Computed values

| formula | symmetry | theory | result |
|---|---|---|---|
| YNbO8Te2 | Cmce | r2SCAN | mean Bader basin volume (Y) 12.1 Å³; mean Bader basin volume (Nb) 9.2 Å³; mean Bader basin volume (Te) 17.5 Å³; mean Bader basin volume (O) 13.9 Å³ |
| C14H16AlNS2 | P-1 | r²SCAN+rVV10 | mean Bader basin volume (N) 14.4 Å³; mean Bader basin volume (H) 6.8 Å³; mean Bader basin volume (Al) 4.8 Å³; mean Bader basin volume (C) 11.7 Å³; mean Bader basin volume (S) 26.1 Å³ |
| MoC3OS2Cl7 | Pc | r²SCAN+U+rVV10 | mean Bader basin volume (Mo) 12.4 Å³; mean Bader basin volume (C) 9.0 Å³; mean Bader basin volume (O) 18.3 Å³; mean Bader basin volume (S) 22.4 Å³; mean Bader basin volume (Cl) 29.4 Å³ |
| GaCuMg | Imma | r2SCAN | mean Bader basin volume (Mg) 6.3 Å³; mean Bader basin volume (Cu) 18.5 Å³; mean Bader basin volume (Ga) 21.4 Å³ |
| Y3S4 | I4/mmm | r2SCAN | mean Bader basin volume (Y) 14.7 Å³; mean Bader basin volume (S) 30.4 Å³ |
| SnPtBaSi2 | I4mm | r2SCAN | mean Bader basin volume (Ba) 24.6 Å³; mean Bader basin volume (Pt) 25.9 Å³; mean Bader basin volume (Sn) 24.6 Å³; mean Bader basin volume (Si) 18.1 Å³ |
| SbTeO3Cl | Pnma | r²SCAN+rVV10 | mean Bader basin volume (Sb) 20.6 Å³; mean Bader basin volume (Te) 17.5 Å³; mean Bader basin volume (Cl) 28.6 Å³; mean Bader basin volume (O) 14.0 Å³ |
| FeZrP | P4/nmm | r2SCAN | mean Bader basin volume (Zr) 14.3 Å³; mean Bader basin volume (Fe) 11.2 Å³; mean Bader basin volume (P) 18.8 Å³ |
| L12-ordered Pt3Cr | - | r2SCAN | mean Bader basin volume (Cr) 9.5 Å³; mean Bader basin volume (Pt) 16.6 Å³ |
| AlZrY2N | P4/mmm | r2SCAN | mean Bader basin volume (Y) 16.4 Å³; mean Bader basin volume (Zr) 19.7 Å³; mean Bader basin volume (Al) 34.5 Å³; mean Bader basin volume (N) 14.1 Å³ |
| ZnGe2Br6 | C2/c | r²SCAN+rVV10 | mean Bader basin volume (Zn) 14.0 Å³; mean Bader basin volume (Ge) 19.3 Å³; mean Bader basin volume (Br) 36.1 Å³ |
| RbRuN6H18Cl4O8 | R-3 | r²SCAN+rVV10 | mean Bader basin volume (Rb) 26.1 Å³; mean Bader basin volume (Ru) 12.8 Å³; mean Bader basin volume (O) 16.5 Å³; mean Bader basin volume (N) 13.6 Å³; mean Bader basin volume (H) 3.3 Å³; mean Bader basin volume (Cl) 19.1 Å³ |
| ZrSrSi2O7 | P21/c | r2SCAN | mean Bader basin volume (Sr) 17.7 Å³; mean Bader basin volume (Zr) 10.0 Å³; mean Bader basin volume (Si) 2.8 Å³; mean Bader basin volume (O) 16.3 Å³ |
| GaRh3V12 | Pmmm | r2SCAN | mean Bader basin volume (V) 11.3 Å³; mean Bader basin volume (Rh) 20.4 Å³; mean Bader basin volume (Ga) 17.0 Å³ |
| NiSr3 | Pnma | r2SCAN | mean Bader basin volume (Sr) 32.8 Å³; mean Bader basin volume (Ni) 54.3 Å³ |
| In2Ag2CaBa | P-3m1 | r2SCAN | mean Bader basin volume (Ba) 31.6 Å³; mean Bader basin volume (Ca) 14.3 Å³; mean Bader basin volume (Ag) 30.5 Å³; mean Bader basin volume (In) 32.3 Å³ |
| Sc2Cs3Cl9 | R-3c | r²SCAN+rVV10 | mean Bader basin volume (Cs) 36.3 Å³; mean Bader basin volume (Sc) 9.7 Å³; mean Bader basin volume (Cl) 31.2 Å³ |
| IrRh3Ni2 | P4/mmm | r2SCAN | mean Bader basin volume (Ni) 10.6 Å³; mean Bader basin volume (Rh) 14.0 Å³; mean Bader basin volume (Ir) 14.4 Å³ |
| GdH3 | P63/mmc | r2SCAN | mean Bader basin volume (Gd) 15.8 Å³; mean Bader basin volume (H) 8.1 Å³ |
| LaCa3Sr2Te6 | C2/m | r²SCAN+rVV10 | mean Bader basin volume (Sr) 20.1 Å³; mean Bader basin volume (Ca) 14.9 Å³; mean Bader basin volume (La) 24.9 Å³; mean Bader basin volume (Te) 49.1 Å³ |
| Pd6As | P4/mmm | r2SCAN | mean Bader basin volume (Pd) 16.0 Å³; mean Bader basin volume (As) 13.5 Å³ |
| LaMgPd4 | F-43m | r2SCAN | mean Bader basin volume (La) 20.8 Å³; mean Bader basin volume (Mg) 7.9 Å³; mean Bader basin volume (Pd) 20.7 Å³ |
| PbHgO | P4/nmm | r²SCAN+rVV10 | mean Bader basin volume (Pb) 23.4 Å³; mean Bader basin volume (Hg) 31.2 Å³; mean Bader basin volume (O) 13.6 Å³ |
| CoPa2SnO8 | Cmmm | r²SCAN+U | mean Bader basin volume (Co) 10.7 Å³; mean Bader basin volume (Pa) 15.7 Å³; mean Bader basin volume (Sn) 10.2 Å³; mean Bader basin volume (O) 13.8 Å³ |
| C11H14AuCl4NOS | P-1 | r²SCAN+rVV10 | mean Bader basin volume (N) 13.0 Å³; mean Bader basin volume (H) 6.1 Å³; mean Bader basin volume (Au) 19.0 Å³; mean Bader basin volume (C) 9.8 Å³; mean Bader basin volume (O) 11.8 Å³; mean Bader basin volume (S) 24.5 Å³ |
| CoScSi2 | Immm | r2SCAN | mean Bader basin volume (Sc) 10.6 Å³; mean Bader basin volume (Co) 15.1 Å³; mean Bader basin volume (Si) 16.2 Å³ |
| Cu3Pd4Ge2 | C2/m | r2SCAN | mean Bader basin volume (Pd) 15.7 Å³; mean Bader basin volume (Cu) 11.3 Å³; mean Bader basin volume (Ge) 13.3 Å³ |
| HfCs2F6 | P-3m1 | r2SCAN | mean Bader basin volume (Cs) 33.8 Å³; mean Bader basin volume (Hf) 9.7 Å³; mean Bader basin volume (F) 16.4 Å³ |
| Ti7MnSr6Ba2O24 | Cmm2 | r²SCAN+U | mean Bader basin volume (Ba) 19.7 Å³; mean Bader basin volume (Sr) 15.5 Å³; mean Bader basin volume (Mn) 6.7 Å³; mean Bader basin volume (Ti) 6.7 Å³; mean Bader basin volume (O) 12.3 Å³ |
| RuFeTi6 | I4/mmm | r2SCAN | mean Bader basin volume (Ti) 14.0 Å³; mean Bader basin volume (Fe) 17.5 Å³; mean Bader basin volume (Ru) 22.3 Å³ |
| Li2ClF | P4/nmm | r2SCAN | mean Bader basin volume (Li) 3.3 Å³; mean Bader basin volume (Cl) 29.8 Å³; mean Bader basin volume (F) 14.6 Å³ |
| C9H7NO2 | P21 | r²SCAN+rVV10 | mean Bader basin volume (C) 9.4 Å³; mean Bader basin volume (H) 6.1 Å³; mean Bader basin volume (O) 18.4 Å³; mean Bader basin volume (N) 11.2 Å³ |